Q: What does r²SCAN+D4 give for a (101) slab of Au$_4$Cu in I4/mmm (11.3 Å film)?
A: The E$_{vac}$ − E$_F$ is 4.96 eV.

Q: What does WC give for a (11$\bar{2}$0) slab of Ge$_2$Te$_3$ in R$\bar{3}$m (6.1 Å film)?
A: The E$_{vac}$ − E$_F$ is 4.91 eV.

Q: What does GGA-PBEsol give for a (110) slab of FePdAl$_2$ in P4/mmm (6.2 Å film)?
A: The E$_{vac}$ − E$_F$ is 4.86 eV.

Task: estimate the r²SCAN result for a (110) slab of CaLaS$_2$ in P4/mmm (17.2 Å film).
Answer: E$_{vac}$ − E$_F$ 1.91 eV

Q: What does HISS give for a (010) slab of Pd$_{13}$Ni$_2$ in P$\bar{1}$ (12.6 Å film)?
A: The E$_{vac}$ − E$_F$ is 4.63 eV.

Task: estimate the r²SCAN result for a (010) slab of Ba$_4$Ag$_2$N in P2$_1$/m (7.7 Å film) (remark: doubtful: the cells may differ in a second way, such as a distortion that only some of them made, so their differences needn't come from the stated change).
Answer: E$_{vac}$ − E$_F$ 2.27 eV

Q: What does r²SCAN+SOC give for a (100) slab of TiTa$_2$NbC$_4$ in I$\bar{4}$m2 (11.0 Å film)?
A: The E$_{vac}$ − E$_F$ is 3.59 eV.

Task: estimate the HSE03 result for a (101) slab of tetragonal triuranium silicide (7.3 Å film).
Answer: E$_{vac}$ − E$_F$ 3.38 eV

Task: estimate the rev-vdW-DF2 result for a (001) film of Cr$_2$Rh$_5$ (about 10 Å thick ({11-23} on the underlying hexagonal axes)).
Answer: E$_{vac}$ − E$_F$ 4.75 eV

Q: What does r²SCAN give for a (11$\bar{2}$0) slab of SrAuBi in P$\bar{6}$m2 (7.2 Å film) (remark: doubtful: the k-mesh, or the interpolation on it, may be too coarse)?
A: The E$_{vac}$ − E$_F$ is 3.38 eV.

Task: estimate the GGA-PBEsol result for a (10$\bar{1}$0) slab of Sc$_4$RhPt$_2$Zn in R$\bar{3}$m (6.6 Å film).
Answer: E$_{vac}$ − E$_F$ 3.48 eV

Q: What does HSE06 give for a (11$\bar{2}$0) slab of CrIr$_2$Pd in R$\bar{3}$m (8.0 Å film)?
A: The E$_{vac}$ − E$_F$ is 4.64 eV.